DFT results

| Compound | Symmetry | System | Theory | Remark | Result | experimental value |
|---|---|---|---|---|---|---|
| tetragonal MoRh6Al | P4/mmm | - | PET-OMAD-S (machine-learned potential) | - | lowest optical phonon at the zone centre (negative if imaginary) 121.2 cm⁻¹ | - |
| Cs2CoF6 | Fm-3m | - | WC | - | density of states within about 0.4 eV of the Fermi level 0.484 states/eV per atom; spin polarisation near the Fermi level -92.55 %; largest spin moment on one atom 0.812 μB | - |
| Ba4Si2SeS7 | P1 | - | DFT (r2SCAN) | - | static dielectric constant 13.3 | - |
| Mn2FeNi | Pmm2 | at 4 GPa | DFT (r2SCAN) | without LO-TO splitting | highest zone-center phonon 342 cm-1 | - |
| Ba2Ca2Au4As3P | Cm | at 2 GPa | DFT (r2SCAN) | without LO-TO splitting | highest zone-center phonon 274 cm-1 | - |
| Th4N4Cl3F | Cm | - | DFT (r2SCAN) | - | volume 22.3 Å³/atom | - |
| Ta2MnVPt4 | Cmmm | - | DFT (r2SCAN) | - | density of states within about 0.2 eV of the Fermi level 0.667 states/eV per atom; spin polarisation near the Fermi level -14.47 %; largest spin moment on one atom 3.508 μB | - |
| cubic In2MnZnF6 | Fm-3m | (110) biaxial strain, ε = -1% | DFT (r2SCAN) | - | lowest optical phonon at the zone centre (negative if imaginary) -40.77 cm⁻¹ | - |
| monoclinic OsTlOCl4 | C2/m | (100) biaxial strain, ε = +3% | hybrid DFT (HSE06) | - | density of states within about 0.2 eV of the Fermi level 0.318 states/eV per atom | - |
| orthorhombic InTaO4 | Cmmm | - | DD-RSH-CAM | - | theoretical band gap 5.04 eV | - |
| cubic perovskite SrFeO3 | Pm-3m | (110) biaxial strain, ε = -1.5% | SevenNet-0 (machine-learned potential) | - | volume 11.8 Å³/atom | - |
| trigonal Mg4SSeTe2 | P3m1 | - | DFT-LDA | - | theoretical smallest direct gap 1.669 eV | - |
| InSb | - | ε_[110] = -2%, uniaxial | DFT-LDA | - | energy relative to the unstrained cell 2.451 meV/atom; uniaxial stress, positive in tension -1.200 GPa | - |
| monoclinic La6As2Se3S | C2 | constrained to the La6P2Se3S lattice | DFT (r2SCAN) | - | density of states within about 0.4 eV of the Fermi level 0.464 states/eV per atom | - |
| AgCu2Sn | Amm2 | - | SOGGA | - | density of states within about 0.2 eV of the Fermi level 0.259 states/eV per atom | - |
| thortveitite (Sc2Si2O7) | C2/m | (001) biaxial strain, ε = +1.2% | hybrid DFT (HSE06) | - | theoretical smallest direct gap 6.571 eV | - |
| orthorhombic TaGe | Cmcm | - | hybrid DFT (HSE06) | doubtful | mean Fermi velocity 4.399 10⁵ m/s | - |
| orthorhombic Bi2GeO5 | Cmc21 | - | optB88-vdW | doubtful: it includes the strain energy of another functional's geometry | formation energy -1.61 eV/atom | - |
| tetragonal Ni2PdSn | I4/mmm | constrained to the Ni2AuSn lattice | DFT (r2SCAN) | - | density of states within about 0.4 eV of the Fermi level 0.773 states/eV per atom | - |
| trigonal ZrTaSeTe3 | P3m1 | (0001) biaxial strain, ε = +1% | HSE06+D3(BJ) | - | lowest optical phonon at the zone centre (negative if imaginary) 36.25 cm⁻¹ | - |
| S | P3221 | +2.4% shear strain between [1-100] and [11-20] | mTASK | - | theoretical band gap 3.45 eV | unstrained S (Fddd): band gap = 2.5 eV |
| monoclinic KLaTi2O6 | C2/m | - | hybrid DFT (HSE06) | - | formation energy -3.14 eV/atom | - |
| Mg2WO5 | Cmcm | - | rMS-RPBEl | - | electron effective mass 1.33 m_e | - |
| hexagonal V4ZnInN2 | P-6m2 | - | r2SCAN+rVV10+SOC | - | volume 12.1 Å³/atom | - |